Computed values

Crystal & Space group & Case & Method & Density of states N(E) averaged over approximately E$_{F}$ ± 0.4 eV [states/eV per atom] \\
\hline
Sr2CaAl9 & R-3m & Ba substituting for Sr, 1 in 8 & DFT (PBEsol) & 0.410 \\